According to BLYP, MoCo2 in Immm (+2% biaxial strain in the (001) plane) has a net moment of 0.41 μB/atom.

At the HLE17 level, MgVI4 in P2/m, no. 10 shows a net moment of 0.50 μB/atom.

At the r²SCAN level, HfNi5 in Cmmm (on the lattice of HfPd5) shows a net moment of 0.32 μB/atom.

According to PBEsol+SOC, UCdNAs in R-3m (remark: doubtful) has a net moment of 0.16 μB/atom.

According to PBEsol, NdNi4In in F-43m, no. 216 (cell parameters taken from NdNi4Cd) has a net moment of 0.46 μB/atom.

At the r²SCAN level, Hf2SnVO8 in Cmm2, no. 35 shows a net moment of 0.08 μB/atom.

According to HSE06, Ni2Li in P-3m1, no. 164 (remark: doubtful) has a net moment of 0.47 μB/atom.

According to HSE06, Gd2CN2O2 in P-3m1, no. 164 has a net moment of 2.00 μB/atom.

According to r²SCAN, WVTe4 in R3m, no. 160 (cell parameters taken from WMoTe4) has a net moment of 0.17 μB/atom.

At the r²SCAN level, Hf2VTiN4 in Pmm2, no. 25 shows a net moment of 0.22 μB/atom.

At the BLYP level, Zr2Ti2CoIrSi4 in C222 shows a net moment of 0.12 μB/atom.

According to LDA, CoNiCu in P3m1, no. 156 has a net moment of 0.69 μB/atom.

According to r²SCAN, MnAl2 in P4/mmm, no. 123 has a net moment of 0.62 μB/atom.

According to PBEsol, NiCoO2 in R-3m, no. 166 (cell parameters taken from PtCoO2) has a net moment of 0.12 μB/atom.

At the r²SCAN level, LiFeZrSnO6 in R3, no. 146 (remark: not the ground state) shows a net moment of 0.50 μB/atom.

At the HSE06 level, EuFeGe3 in I4mm, no. 107 shows a net moment of 1.81 μB/atom.

At the HISS level, Ti2Cd in P63/mmc, no. 194 (remark: doubtful: the run may have ended in a false, metastable or unconverged electronic or spin state) shows a net moment of 0.75 μB/atom.

At the r²SCAN level, Y2VCu3 in R-3m (on the lattice of Y2VIr3) shows a net moment of 0.61 μB/atom.

According to PBEsol, MnCo4Ga3 in R-3m, no. 166 ((0001) plane strained biaxially by -2.4%) has a net moment of 0.55 μB/atom.

According to HSE06, LiFeBr4 in Cmmm, no. 65 has a net moment of 0.00 μB/atom.

According to PBEsol+SOC, Ba2Cu2CoO2S2 in I4/mmm, no. 139 (pressure: 12 GPa) has a net moment of 0.19 μB/atom.

At the PBEsol level, Eu4SSe2Te in Cmmm, no. 65 shows a net moment of 3.48 μB/atom.

According to HSE06, RbCeS2 in R-3m, no. 166 (uniaxial [1-100] strain of -1.2%) has a net moment of 0.25 μB/atom.

According to mTASK, Fe2CoPtNi2 in P4mm, no. 99 ((110) plane strained biaxially by -2.4%) has a net moment of 1.70 μB/atom.

According to HSE06, FeNi4 in Immm, no. 71 (+3% biaxial strain in (100), no Poisson relaxation) has a net moment of 1.32 μB/atom. When unstrained Ni0.8Fe0.2 (alloy, Fm-3m) is measured, the saturation moment per atom is 1 μB.

According to HSE06, CaMnSi2O6 in R-3 (-3% uniaxial strain along [11-20], other dimensions held) has a net moment of 0.50 μB/atom.

According to AM05+U+SOC, BaGd2O3 in P-3m1, no. 164 (remark: not the ground state) has a net moment of 2.35 μB/atom.

According to r²SCAN, Ni4Au in R-3m, no. 166 (pressure: 6 GPa) has a net moment of 0.58 μB/atom.

According to LDA+U+SOC, Na2MoOF5 in I4mm, no. 107 has a net moment of 0.11 μB/atom.

At the LDA level, Cs2FeGeTe4 in I-42m, no. 121 shows a net moment of 0.50 μB/atom.

According to LDA, BaIrF6 in R-3m (+0.75% biaxial strain in the (11-20) plane) has a net moment of 0.12 μB/atom.

At the r²SCAN level, MnSn in P213, no. 198 (cell parameters taken from MnGe) shows a net moment of 1.10 μB/atom.